Calculated properties

compound & symmetry & method & result \\
\hline
orthorhombic Cl5 I1 Pb1 Sn1 Tl2 & #47 & PBE & formation energy -0.94 eV per atom \\
orthorhombic O4 Ta1 W1 & #47 & r²SCAN & formation energy -2.39 eV per atom \\
Zn2PH & P-6m2 & r²SCAN & lattice constant a 3.988 Å; lattice constant c 4.650 Å; density 4.220 g/cm³; mean distance to the nearest neighbour 2.302 Å; shortest distance from P to its first shell of neighbours 2.302 Å; longest distance from P to its first shell of neighbours 2.325 Å \\
orthorhombic I3 In1 Tl2 & #65 & PBEsol & hole mass (harmonic mean over directions) 0.324 m_e \\